We ran PET-MAD-S 1.6 (machine-learned potential) on hexagonal Ti2WCu6 [P6/mmm] and found that its incompressibility is 151 GPa.

When rhombohedral Nb2W3 [R-3m] is calculated with PET-OMAD-S (machine-learned potential), the incompressibility is 233 GPa.

We ran HSEsol on tetragonal Ti3Fe2Zn [P4/mmm] and found that its incompressibility is 189 GPa.

When Ba2SiS4 [P21/m] is calculated with PBEsol, the incompressibility is 33 GPa.